crystal  case  method  remark  core-level As 3d5/2 binding-energy shift (relative to the substrate's own line) [eV]
pristine In₀.₅Ga₀.₅As(110)  surface As atom (bonded to 2 Ga and In, and to Si of the adsorbate; 0.5 Å below the adsorbate-free surface's top heavy atom) beside reacted SiH2Cl2 (split into ClH2Si (on As) and Cl (on Ga)), surface concentration Γ = 0.69 nm⁻²  HSE06 ΔSCF on r2SCAN+rVV10 geometries  its lab check passed, but had no case like this; the alloy is an ordered stand-in; other products may be lower  0.55
pristine GaAs(110)  surface As atom (bonded to 3 Ga, and to W of the adsorbate; 0.2 Å below the adsorbate-free surface's top heavy atom) beside intact adsorbed WF6, surface concentration Γ = 0.74 nm⁻²  PBEsol ΔSCF on r2SCAN+rVV10 geometries  its lab check passed, but had no case like this  0.19